Simulation summary

With GFN1-xTB (tight binding), we obtain for indium gallium oxide (InGa3O6) (space group Cm) a volume of 12.5 Å³ per atom.
With PBE+U, we obtain for intermetallic Gd2NiAl3 (space group P6_3/mmc) a volume of 19.4 Å³ per atom.
With HSE06@PBE, we obtain for ellisite (Tl3AsS3) a calculated smallest direct gap of 1.681 eV.
Calculations on MnCoPd (space group P3m1) with GGA-PBE yield a density of states within about 0.2 eV of the Fermi level of 1.249 states/eV per atom, a mean Fermi velocity of 2.428 10⁵ m/s, a spin polarisation near the Fermi level of -56.62 % and a largest spin moment on one atom of 3.495 μB.
With PET-OMat-S (machine-learned potential), we obtain for KHfAsCl2 (space group P-6m2) a bulk modulus of 37 GPa.
With r2SCAN meta-GGA, we obtain for yttrium indium nitride (Y2In3N5) (space group Immm) (constrained to the Y2Sc3N5 lattice) a mean distance to the nearest neighbour of 2.314 Å and a mean distance from the In site to its 6 nearest neighbours of 2.327 Å.
As measured, CdTe (F-43m) has a shear modulus of 13.9 GPa (polycrystal). As measured, CdTe (cubic, F-43m) has a Young's modulus of 36.52 GPa. Calculations on hexagonal CdTe with Stillinger-Weber (force field) yield a shear modulus (Hill average) of 19.95 GPa, a Young's modulus (Hill average) of 51.76 GPa, an elastic constant C11 of 70.59 GPa, an elastic constant C12 of 30.35 GPa, an elastic constant C13 of 26.96 GPa and an elastic constant C33 of 74.00 GPa.
Calculations on manganese iron telluride (MnFeTe2) (space group P-3m1) (+1% biaxial strain parallel to (0001), zero out-of-plane strain) with GGA-PBE yield a calculated band gap of 0.00 eV.
Calculations on zinc manganese telluride (ZnMn2Te3) (space group P-3m1) with GGA-PBEsol yield a density of states within about 0.4 eV of the Fermi level of 0.337 states/eV per atom and a largest spin moment on one atom of 3.949 μB.
With rVV10, we obtain for In4Sb3N (space group P-43m) a density of states within about 0.2 eV of the Fermi level of 0.445 states/eV per atom.
With DFT-LDA, we obtain for intermetallic VAl (space group P4/mmm) a volume of 13.5 Å³ per atom.
Calculations on barium strontium titanium oxide (BaSrTi2O6) (space group Fm-3m) (+3% biaxial strain parallel to (001), zero out-of-plane strain) with rigid-ion Morse (force field) yield an energy relative to the unstrained cell of 23.18 meV/atom and a mean in-plane stress, positive in tension of 9.151 GPa.
Calculations on Cu3TaTe3Se (space group R3m) with GGA-PBEsol yield a lattice constant a of 8.138 Å, a lattice constant c of 10.19 Å, a density of 7.100 g/cm³, a mean distance to the nearest neighbour of 2.485 Å and a longest distance from Cu to its first shell of neighbours of 2.925 Å.
With MACE-MPA-0 (machine-learned potential), we obtain for Na3FeO4 (space group Pmn21) (-0.8% biaxial strain in the (001) plane) an energy relative to the unstrained cell of 0.419 meV/atom and a mean in-plane stress, positive in tension of -0.626 GPa.
With PET-MAD-S 1.6 (machine-learned potential), we obtain for intermetallic Mg10TlGa (space group C2) a bulk modulus of 37 GPa.
Calculations on zirconium tantalum cobalt silicide (Zr2TaCo2Si3) (space group Cmc2_1) (ε_biax = -0.8% in the (001) plane) with GGA-PBEsol yield a density of states within about 0.4 eV of the Fermi level of 0.644 states/eV per atom, an energy relative to the unstrained cell of 2.275 meV/atom and a mean in-plane stress, positive in tension of -3.208 GPa.
Calculations on ZnSiO3 (space group C2/m) (uniaxially strained by +3% along [010], zero transverse strain) with MACE-MPA-0 (machine-learned potential) yield an energy relative to the unstrained cell of 8.154 meV/atom and a uniaxial stress, positive in tension of 8.405 GPa.
With HSE06@PBE, we obtain for Zn2GeSiN4 (space group P2_1) a calculated smallest direct gap of 3.937 eV.
Calculations on Ti3Se2Te4 (space group P3m1) (+4.5% uniaxial strain along [11-20]) with PBE+D3(BJ) yield a mean transverse strain of -1.061 %.
Calculations on CsAuC2N2 (space group R-3) with PBE0@PBE yield a calculated smallest direct gap of 5.505 eV.
Calculations on Sn3Ge2SiN8 (space group Pm) (uniaxially strained by +1.5% along [100], zero transverse strain) with GGA-PBE yield a calculated band gap of 0.75 eV.
With MACE-MPA-0 (machine-learned potential), we obtain for Li4CuAsF3 (space group P6/mmm) (4.5 GPa) a volume of 12.8 Å³ per atom.
With DFT-LDA, we obtain for PbSnSSe (space group P4/mmm) (ε_[110] = -1%, uniaxial) a lattice constant a of 4.137 Å, a lattice constant c of 5.899 Å, a density of 7.185 g/cm³, a mean distance to the nearest neighbour of 2.910 Å, a shortest distance from Pb to its first shell of neighbours of 2.910 Å and a longest distance from Pb to its first shell of neighbours of 2.950 Å.
With r2SCAN meta-GGA, we obtain for sodium barium iron fluoride (NaBaFeF6) (space group P-31c) a largest spin moment on one atom of 4.290 μB.
With PET-OMat-S (machine-learned potential), we obtain for chalcopyrite CuGaSe2 (ε_biax = -0.75% in the (001) plane) an energy relative to the unstrained cell of 0.598 meV/atom and a mean in-plane stress, positive in tension of -0.568 GPa.
With DFT-LDA, we obtain for magnesium mercury zinc selenide (MgHg2ZnSe4) (space group Pmm2) a calculated band gap of 0.00 eV.
Calculations on Sn2CGe (space group P-6m2) with rev-vdW-DF2 yield a volume of 23.5 Å³ per atom.
With GGA-PBEsol, we obtain for zirconium titanium nitride (ZrTi3N4) (space group P4/mmm) a density of states within about 0.4 eV of the Fermi level of 0.411 states/eV per atom.
Calculations on GaAlPSb (space group Pmm2) with GGA-PBEsol (remark: doubtful: the gap is so narrow that the bands may be inverted) yield an electron effective mass of 0.15 electron masses.
With PBE+D3(BJ), we obtain for magnesium cadmium zinc oxide (MgCd3Zn2O6) (space group Cm) (ε_biax = +0.8% in the (001) plane) a calculated smallest direct gap of 0.382 eV.
Calculations on strontium aluminum niobium oxide (Sr2AlNbO6) (space group P4/mmm) with SevenNet-0 (machine-learned potential) yield a formation energy of -2.93 eV per atom.
With PET-MAD-S 1.6 (machine-learned potential), we obtain for tin germanide (Sn5Ge) (space group Cm) (ε_biax = +2.4% in the (010) plane) a volume of 34.2 Å³ per atom.